Computed values

monoclinic CuLi$_4$F$_6$ (C2/m) | r2SCAN | calculated smallest direct band-gap energy E$_g$,dir: 1.16 eV
trigonal Na$_4$K$_2$O$_3$ (P$\bar{3}$m1) | r2SCAN+rVV10 | calculated smallest direct band-gap energy E$_g$,dir: 1.68 eV
trigonal Al$_2$Ni$_7$O$_{10}$ (P$\bar{3}$m1) | r2SCAN+U | calculated smallest direct band-gap energy E$_g$,dir: 1.88 eV
rhombohedral Au$_3$LuTe$_3$ (R$\bar{3}$c) | HSE06 | calculated smallest direct band-gap energy E$_g$,dir: 0.37 eV
tetragonal Cs$_4$OI$_2$ (I4/mmm) | PBE | calculated smallest direct band-gap energy E$_g$,dir: 0.97 eV
hexagonal AcRa$_2$SbO$_6$ (P6$_3$mc) | HSE06 | calculated smallest direct band-gap energy E$_g$,dir: 4.29 eV | crystallographic density D$_x$: 7.80 g/cc | energy above the convex hull of competing phases: 90 meV atom⁻¹
cubic CsRuBr6 (No. 216) | r2SCAN | calculated smallest direct band-gap energy E$_g$,dir: 0.38 eV
brannerite-type V$_2$CdO$_6$ (C2/m) | r2SCAN+rVV10 | calculated smallest direct band-gap energy E$_g$,dir: 2.56 eV
Co3Hf2F15 (P2/m) | r2SCAN+U | calculated smallest direct band-gap energy E$_g$,dir: 0.62 eV
trigonal EuLaNaF$_6$ (P3) | r2SCAN | calculated smallest direct band-gap energy E$_g$,dir: 0.66 eV
rhombohedral SbBO$_3$ (R3c) | HSE06 | calculated smallest direct band-gap energy E$_g$,dir: 4.72 eV
orthorhombic TaKS$_3$ (Cmc2$_1$) | HSE06 | calculated smallest direct band-gap energy E$_g$,dir: 1.79 eV | crystallographic density D$_x$: 3.63 g/cc